Task: estimate the r2SCAN meta-GGA result for Sn<sub>2</sub>Si<sub>4</sub>CGe<sub>5</sub> [P1] ([001], [010] shear strain component = +3%).
Answer: average nearest-neighbor distance 2.269 Å, shortest bond length from Sn to its first coordination sphere 2.348 Å and longest Sn bond length in the first coordination shell 2.570 Å

Task: estimate the r2SCAN meta-GGA result for HfTi<sub>6</sub>N<sub>7</sub> [C2/m] (-2.4% [001] uniaxial strain, lateral dimensions fixed).
Answer: average nearest-neighbor distance 2.095 Å, shortest bond length from N to its first coordination sphere 2.060 Å and longest N bond length in the first coordination shell 2.185 Å

Q: What does DFT (PBEsol) give for a sheet of SnPt<sub>2</sub>Se<sub>6</sub> (in-plane strain: +2%, biaxial)?
A: The average nearest-neighbor distance is 2.532 Å, the separation of the outermost nuclei along the surface normal is 2.939 Å, the shortest bond length from Se to its first coordination sphere is 2.505 Å and the longest Se bond length in the first coordination shell is 2.726 Å.

Task: estimate the DFT (PBE) result for SrO<sub>2</sub> [I4/mmm] (in the unit cell of SrN<sub>2</sub>).
Answer: average nearest-neighbor distance 1.793 Å and average distance from the O site to the atoms in its nearest-neighbour shell 1.486 Å

Task: estimate the rev-vdW-DF2 result for TaNbW<sub>2</sub>Se<sub>8</sub> [Pmm2] ((010) plane strained biaxially by +1.6%, remaining dimensions unchanged).
Answer: average nearest-neighbor distance 2.583 Å, shortest bond length from Ta to its first coordination sphere 2.585 Å and longest Ta bond length in the first coordination shell 2.607 Å

Q: What does DFT (PBE) give for LuInPF [R3m] (on the lattice of LuAgPF)?
A: The average nearest-neighbor distance is 2.505 Å and the average of the 4 shortest interatomic distances from the In site is 2.679 Å.

Q: What does DFT (PBE) give for TaSi<sub>5</sub>C<sub>6</sub> [P3m1] ((0001) plane strained biaxially by +3%, remaining dimensions unchanged)?
A: The average nearest-neighbor distance is 1.945 Å, the shortest bond length from Si to its first coordination sphere is 1.917 Å and the longest Si bond length in the first coordination shell is 1.964 Å.

Task: estimate the DFT (PBE) result for SiO<sub>2</sub> [I-4] (remark: doubtful).
Answer: average nearest-neighbor distance 1.622 Å

Task: estimate the DFT (PBE) result for MgMnOSe [Pm] (+2% biaxial strain in the (010) plane, other dimensions held).
Answer: average nearest-neighbor distance 2.288 Å, shortest bond length from Mg to its first coordination sphere 2.162 Å and longest Mg bond length in the first coordination shell 2.205 Å

Task: estimate the DFT (PBE) result for ZnSiSe<sub>3</sub> [R3c] (in the unit cell of ZnSiS<sub>3</sub>).
Answer: average nearest-neighbor distance 2.334 Å and average of the 4 shortest interatomic distances from the Se site 2.431 Å

Q: What does DFT (PBEsol) give for Y<sub>3</sub>In<sub>2</sub>N<sub>5</sub> [R-3m] (in the unit cell of Sc<sub>3</sub>In<sub>2</sub>N<sub>5</sub>)?
A: The average nearest-neighbor distance is 2.265 Å and the average of the 6 shortest interatomic distances from the Y site is 2.291 Å.

Q: What does r2SCAN meta-GGA give for Al<sub>5</sub>P<sub>2</sub>As<sub>3</sub> [Imm2] (in the unit cell of Ga<sub>5</sub>P<sub>2</sub>As<sub>3</sub>)?
A: The average nearest-neighbor distance is 2.393 Å and the average of the 4 shortest interatomic distances from the Al site is 2.417 Å.

Task: estimate the DFT (PBEsol) result for a sheet of HfZrSe<sub>4</sub> (in the unit cell of HfZrS<sub>4</sub>).
Answer: average nearest-neighbor distance 2.639 Å, separation of the outermost nuclei along the surface normal 3.258 Å and average of the 3 shortest interatomic distances from the Se site 2.645 Å

Task: estimate the PBE+D3(BJ) result for SnSSe [P6<sub>3</sub>mc] (in the unit cell of ReSSe).
Answer: average nearest-neighbor distance 2.670 Å and average of the 6 shortest interatomic distances from the Sn site 2.822 Å

Q: What does DFT (PBEsol) give for GeSi<sub>3</sub>O<sub>8</sub> [Pmmm] ([001], [100] shear strain component = +2.25%)?
A: The average nearest-neighbor distance is 1.780 Å, the shortest bond length from O to its first coordination sphere is 1.757 Å and the longest O bond length in the first coordination shell is 1.892 Å.

Q: What does DFT (PBE) give for GaAlNP [P3m1] (in the unit cell of GaAlNAs)?
A: The average nearest-neighbor distance is 2.111 Å and the average of the 4 shortest interatomic distances from the P site is 2.350 Å.